Calculated properties

| Compound | System | Theory | Remark | Initial-state Ga 1s binding-energy shift (relative to its element's mean in the defect-free film) [eV] | Initial-state Ga 1s binding-energy shift (relative to the same atom without the defect) [eV] |
|---|---|---|---|---|---|
| low-density a-InGaZnO4 (ρ = 4.75 g/cm³) | Ga atom (bonded to 4 O; 3.51 Å from the defect) at an O vacancy holding one H (charge -1; as H on metal; the missing O was bonded to 2 Ga and 1 Zn; nearest metals Zn at 1.7 Å, Ga at 1.7 Å, Ga at 2.9 Å, Ga at 3.5 Å and In at 3.8 Å) | r2SCAN | not checked against measurements; a learned potential made the glass; metals trap two of the electrons, and in HSE06 such forms are almost never as stable as charge +1; without the cell's charged background, about 0.2 eV higher per unit of positive charge; with the core hole its sign may differ | -0.07 | -0.07 |
| amorphous Ga2O3 | Ga atom (with a share of the trapped electrons; neighbours O at 1.91, 1.93 and 2.07 Å; nearest metal Ga at 2.58 Å; 1.48 Å from the defect) at an O vacancy (charge 0; the missing O was bonded to 3 Ga; nearest metals Ga at 1.5 Å, Ga at 1.7 Å, Ga at 2.2 Å, Ga at 3.3 Å and Ga at 3.5 Å) | r2SCAN | not checked against measurements; a learned potential made the glass; with the core hole its sign may differ | 0.42 | 0.06 |